compound, system, theory, remark, relative stability of substitutional P (energy above the lowest-energy P state there) [eV], relative stability of the P_Cu–V_Cu pair (energy above the most stable P state there) [eV], ΔE of the P interstitial or interstitialcy vs. the most stable P configuration there [eV]
P diffusion in bulk Cu, -, RPBE, the same calculation in r2SCAN missed its lab check, 0.00, 0.78, 1.87
P diffusion along the coincidence interface between Cu (111) and the Ta-terminated (0001) face of WC-type TaN, "4:3 coincidence cell, rotation angle 30°, TaN strained by -0.6% and -0.6%", DFT (PBEsol), the same calculation in r2SCAN missed its lab check; an idealized interface, 0.00, 0.13, 0.40